{"compound": "clean Si(001)-2×1, strained by +1.5% in its plane", "system": "neutral Ge atom on Si's site, 2.44 nm² cell", "method": "HSE06-D3(BJ)//r2SCAN+rVV10", "remark": "r2SCAN+rVV10 missed its lab check", "segregation energy from the ninth to the sixth atomic layer, negative if favourable [eV]": 0.00}